Computed values

formula	symmetry	system	functional	surface energy relative to the bulk and H2 molecules [J/m²]
Si (elemental silicon)	P2$_1$/m	(010) slab, 3.8 Å thick hydrogen-passivated film	PET-MAD-S 1.6 (machine-learned potential)	0.182
SnGe3	Pmm2	(110) surface, 7.1 Å film, hydrogen-capped	PET-MAD-S 1.6 (machine-learned potential)	0.562
(10-10) SiSn surface	P-3m1	3.7 Å thick hydrogen-passivated film	DFT (r2SCAN)	0.247
(010) Ge$_5$Si surface	P2$_1$/m	8.0 Å thick hydrogen-passivated film	MACE-MPA-0 (machine-learned potential)	0.283